compound; space group; system; functional; remark; result
CdInAlO4; R3m; -; SevenNet-l3i5 (machine-learned potential); -; "elastic constant C44 26.84 GPa; Poisson's ratio (Hill average) 0.380; longitudinal speed of sound in a polycrystal 5.853 km/s; transverse speed of sound in a polycrystal 2.577 km/s; elastic Debye temperature 371.0 K"
ZrRuCo5Ge6; Cmm2; +3% biaxial strain in the (010) plane, other dimensions held; MACE-MPA-0 (machine-learned potential); -; "energy relative to the unstrained cell 29.59 meV/atom; mean in-plane stress, positive in tension 10.36 GPa"
MoSnTe4; P-6m2; on the lattice of MoVTe4; LDA; -; density of states within about 0.2 eV of the Fermi level 0.427 states/eV per atom
NaLiTa2O6; R3; -; mBJ; -; computed band gap 4.60 eV
WMoSe3Te; P3m1; -4.5% uniaxial strain along [1-100]; RPBE; -; computed smallest direct gap 0.794 eV
SnMgO2; -; 2D sheet, -2% biaxial strain in its plane; PBEsol; -; electron effective mass 0.68 m_e
In4P3As; Amm2; -2% uniaxial strain along [001]; GFN1-xTB (tight binding); -; volume 26.8 Å³/atom
Pb2GeSi5; Cm; -; PET-MAD-S 1.6 (machine-learned potential); without LO-TO splitting; highest zone-center phonon 443 cm-1